Simulation summary

PBEsol predicts that LiPt5 [P6/mmm, hexagonal] has a ΔHf of -0.06 eV per atom.
revPBE+D3(BJ) predicts that RbO3Cl [R3m, rhombohedral] has a ΔHf of -0.77 eV per atom. Experimentally, RbO3Cl (R3m) has a formation enthalpy of -392.4 kJ/mol, or -0.8134 eV/atom (298 K).
PBEsol gives Hf2TaC3 [P-3m1, trigonal] a ΔHf of -0.95 eV per atom.
r²SCAN predicts that Ba2AlGaSi2H2 [Cm, monoclinic] (remark: doubtful: it includes the strain energy of another functional's geometry) has a ΔHf of -0.51 eV per atom.
PBEsol predicts that GeC7 [P-43m] has a ΔHf of 0.68 eV per atom.
PET-OMAD-S (machine-learned potential) predicts that LiAgSb2 [P4/nmm, tetragonal] has a ΔHf of -0.17 eV per atom.
PBEsol gives La4BiSb3 [Pm-3m, cubic] a ΔHf of -1.21 eV per atom.
PBEsol gives BeHgZnTe3 [P3m1, trigonal] a ΔHf of -0.23 eV per atom.
PET-OMAD-S (machine-learned potential) predicts that CdZnSeTe [P3m1, trigonal] has a ΔHf of -0.43 eV per atom.
LDA gives ε-tantalum(III) nitride [P-62m, hexagonal] (remark: doubtful: it includes the strain energy of another functional's geometry) a ΔHf of -1.56 eV per atom. Experimentally, TaN (phase not stated) has a formation enthalpy of -252.3 kJ/mol (298 K).
r²SCAN gives rocksalt silver monochloride a ΔHf of -0.62 eV per atom. Experimentally, it has a formation enthalpy of -127 kJ/mol (298.15 K).
PBEsol gives Lu3TiN4 [Pm-3m, cubic] a ΔHf of -1.85 eV per atom.
PET-OMAD-S (machine-learned potential) gives HgAl2Te4 [I-4] a ΔHf of -0.34 eV per atom.
PBEsol gives Ta2AlB6 [R-3m, rhombohedral] a ΔHf of -0.50 eV per atom.
r²SCAN predicts that IrCu [P4/mmm, tetragonal] has a ΔHf of 0.27 eV per atom.
PET-OMat-S (machine-learned potential) predicts that ordered W0.625Mo0.375 [R32, rhombohedral] has a ΔHf of 0.10 eV per atom.